Calculated properties

* NHN* → N$_2$* + H* on Mo(111): RPBE//rev-vdW-DF2 intrinsic activation energy of the surface step, from the adsorbed reactant 0.59 eV
* gas-phase dissociative ionization e⁻ + EtSH → CH3CH2S⁺ (rearranged) + H + 2 e⁻, parent molecule: ethanethiol: B2GP-PLYP-D3(BJ)//ωB97X-D3(BJ) (remark: not checked against measurements) E$_{th}$ (thermochemical, 0 K) 10.75 eV
* amorphous TiO2 with 4.1 OH per nm², acetylacetone (enol) adsorbed, 1.46 nm² cell: transition-state theory on r2SCAN+rVV10 (remark: not checked against measurements; one patch of a glass that a learned potential made) E$_a$(molecular desorption, 250 °C) in the Arrhenius rate law 1.15 eV, log10(A$_{des}$ / s⁻¹) for molecular desorption at 250 °C 18.5, decadic logarithm of the molecular desorption rate constant in s⁻¹ at 150 °C 4.7, decadic logarithm of the molecular desorption rate constant in s⁻¹ at 250 °C 7.4, decadic logarithm of the molecular desorption rate constant in s⁻¹ at 350 °C 9.1, decadic logarithm of the molecular desorption rate constant in s⁻¹ at 450 °C 10.4
* the reaction Cu(Cp)* + O* → Cu* + cyclo[CH(O)CHCHCHCH]* on Cu(111): optB88-vdW//rev-vdW-DF2 (remark: this method puts whole depositions too far uphill) reaction energy with each species adsorbed separately 0.84 eV
* beta-Si$_3$N$_4$, $\mathrm{H_{i}}$, μ$_{tot}$(q = +1) = 0 μB, μ$_{tot}$(q = 0) = 1 μB, q = 0 in a metastable atomic configuration: HISS (remark: one charge is never the lowest (negative U); from an extrapolated curve; such values missed their lab check) reorganisation energy λ for q = 0, starting at the q = +1 equilibrium geometry 1.11 eV, electron–phonon coupling strength (Huang–Rhys factor) in charge state 0, from the geometry of charge state +1 18
* PtAl2 (Fm-3m), Cl on Al's site: LAK + defect scattering theory (remark: not checked against measurements; spin-orbit coupling would change it) dilute-limit defect resistivity per at.% 11.2 μΩ cm per at.%
* gas-phase dissociation PH2(OiPr) → PH2 + OiPr: CCSD(T)//ωB97X-D3(BJ) (remark: not checked against measurements) bond dissociation energy (BDE) at 0 K 3.44 eV
* gas-phase dissociation SiH(NHtBu)2 → Si(NHtBu)2 + H: PBE0-D3(BJ)//ωB97X-D3(BJ) (remark: not checked against measurements) bond dissociation energy (BDE) at 0 K 1.77 eV
* α-cristobalite SiO$_2$(101) at a coverage of 4.9 NH$_2$ nm⁻², gain peak (mostly the symmetric N-H stretch of NH2 bonded to Hf and Si) in the infrared difference spectrum (after less before, reacting groups only, field normal to the surface, 20 cm-1 line width) of the step N-H* + HfCl4 → N-HfCl3* + HCl, cell covering 1.6 square nanometres: r2SCAN+rVV10 (remark: such values missed their lab check in r2SCAN+rVV10; one of several forms of this termination; the product may have lower forms) vibrational frequency in the harmonic approximation 3372 1/cm
* transition state of the gas-phase silylation Ni(CH2CHCH2)Cp + SiH4 → Ni(SiH3)Cp + CH3CHCH2, on the S = 0 spin surface: ωB97X-D3(BJ) d(H–C) of the forming bond 1.62 Å, Mayer bond order (MBO) of the H–C bond being formed 0.26
* diamond cubic Si (Fd-3m), B on Si's site next to interstitial Co, charge 0, spin 1, about C3v symmetry, nucleus: Si with 4 Si at 2.35 to 2.36 Å, 4.54 Å from the atom with the most spin, mean of 3 alike: PBEsol on HSE06 geometries (remark: the isotropic part lacks core polarization) isotropic hyperfine constant a(²⁹Si) -3.28 MHz, b(²⁹Si) (A∥ = a + 2b) -0.71 MHz
* HCHO adsorbed on a (0001) ruthenium surface already carrying 1.9 ethylcyclopentadienyl ligands per square nanometer, 1.59 nm² of surface per periodic cell: RPBE//rev-vdW-DF2 (remark: the same calculation in rev-vdW-DF2 missed its lab check on clean surfaces; the clean surface's cell may differ in width) shift in adsorption energy vs. the clean surface (positive if weaker) 0.10 eV
* GaAs, $\mathrm{Si_{Ga}}$-$\mathrm{V_{As}}$ associate, μ$_{tot}$(q = +2) = 0 μB, μ$_{tot}$(q = +1) = 1 μB, q = +2 in a metastable atomic configuration: HISS (remark: one charge is never the lowest (negative U); the pair isn't bound at some charges) configuration-coordinate difference ΔQ between the q = +2 and q = +1 equilibrium geometries 12.30 amu^½ Å, peak atomic displacement for the +2/+1 charge-state pair 0.90 Å
* [Al(NMe2)3]2 adsorbed on hydroxylated α-Al2O3(0001), with 15.3 bridging OH per nm², adsorbed without dissociation, 0.73/nm²: r2SCAN+rVV10 shortest adsorbate-surface H(ads)···O(surf) contact (non-bonded) 2.38 Å, largest adsorption-induced change in Al-N bond length 0.017 Å, largest adsorption-induced change in C-N bond length 0.010 Å
* the gas-phase ion-pair formation e⁻ + Sn(iPr)(NMe2)2 → Sn(iPr)(NMe2)⁺ + NMe2⁻ + e⁻: ωB97M-V//ωB97X-D3(BJ) (remark: not checked against measurements) E$_{th}$ (thermochemical, 0 K) 7.88 eV
* polar orthorhombic HfO$_2$ (Pca2$_1$), $\mathrm{C_{O}}$-$\mathrm{C_{O}}$ associate, minimum-energy configuration at every charge state: DD-r2SCAN (remark: not checked against measurements) (2+/+) defect level above the top of the valence band 3.79 eV, d(E$_T$ − E$_V$)/dp, +2/+1 level -8 meV/GPa, d(E$_C$ − E$_T$)/dp, +2/+1 level 19 meV/GPa
* amorphous phase of In-Ga-Zn-O with 3:1:2 cation stoichiometry, Zn atom (bonded to 3 O; to 4 O without the defect; 2.43 Å from the defect) at an O vacancy holding one H (charge -1; as H on metal; the missing O was bonded to 1 In, 1 Ga and 2 Zn; nearest metals Zn at 1.9 Å, Ga at 1.9 Å, Zn at 2.4 Å, In at 3.2 Å and Ga at 3.4 Å): r²SCAN (remark: such values missed their lab check; a learned potential made the glass; it may ionize in a larger cell; metals trap two of the electrons, and in HSE06 such forms are almost never as stable as charge +1) ⁶⁷Zn quadrupole coupling C_Q (eQV_zz/h) 50.0 MHz, asymmetry parameter of the nuclear quadrupole interaction 0.32
* free-standing single layer of 1T-ZrSe$_2$ with one adsorbed aluminum atom: r2SCAN+rVV10 (remark: depends on the cell's size; not checked against measurements) binding energy of the free neutral atom to the sheet (positive if bound) 2.64 eV
* cubic In$_2$O$_3$, $\mathrm{Fe_{In}}$, charge 0, spin 5/2, on the In site with 6 O at a mean 2.19 Å, about C2 symmetry, nucleus: In with 6 O at 2.13 to 2.24 Å, 3.83 Å from the atom with the most spin, mean of 2 alike: HSE06 (remark: the sign means little, as η is near 1) indium-115 quadrupole coupling constant eQV_zz/h -103 MHz, nuclear quadrupole coupling asymmetry η 0.99
* amorphous InGaZnO4, O atom (bonded to 3 In and 1 Ga; 3.21 Å from the defect) at interstitial H (charge -1; as H on metal; nearest metals Zn at 1.7 Å, In at 1.9 Å, Zn at 2.6 Å, Zn at 3.4 Å and Ga at 3.4 Å): HSE06 on r2SCAN geometries (remark: such values missed their lab check; a learned potential made the glass; usually not the lowest form at this charge) NQCC C_Q for ¹⁷O -1.47 MHz
* Cl on the Al site at the coincidence interface between NiAl(110) and Si-terminated 3C-SiC(111), one solute atom per 1.16 nm², with SiC strained 1.4% and -0.6% to fit a 10:14 surface-cell match at 10.9° rotation: RPBE (remark: not checked against measurements; an idealized interface, with no sites tried inside the SiC) ΔE$_{seg}$ for the lowest-energy segregation site, bulk NiAl substitutional reference (negative = attractive) -2.51 eV
* reaction of HF(aq) with the low-k SiOCH model cluster Si(CH$_3$)$_2$(OH)-OSiH$_3$ that cleaves the Si–O bond, associative pathway, 3 additional explicit waters, etchant concentration 1 mol/L: B3LYP-D4/C-PCM (remark: this method missed its lab check) free energy difference at 25 °C between the two points that fix the ωB97M-V barrier (upper minus lower) 89.5 kJ mol⁻¹
* Ge (Fd$\bar{3}$m), periodically ordered alloy containing 1 Pb_Ge per 16 Ge lattice sites, Ge$_{15}$Pb (F$\bar{4}$3m), uncharged cell, stretched in the [111] direction with all other strains free to relax: r²SCAN E$_{strain}$ at tensile strain ε = 15% 167.3 meV atom⁻¹, E$_{strain}$ at tensile strain ε = 16.5% 193.1 meV atom⁻¹, E$_{strain}$ at tensile strain ε = 17.5% 211.5 meV atom⁻¹, E$_{strain}$ at tensile strain ε = 18.8% 233.3 meV atom⁻¹, E$_{strain}$ at tensile strain ε = 20% 254.3 meV atom⁻¹
* perovskite-phase SrTiO$_3$ with Hf occupying 1 of the Ti sites in 4 formula units, P4 phase, (001) film, biaxial strain of -3%, a ≤ b in pseudocubic notation: PBEsol (remark: not checked against measurements; for one orientation of the dopants) cell parameter a 3.823 Å, b lattice parameter 3.823 Å, unit-cell dimension c 4.068 Å, V$_{cell}$/Z 59.47 Å³, average cation–anion–cation bond angle between linked octahedra 166.0 deg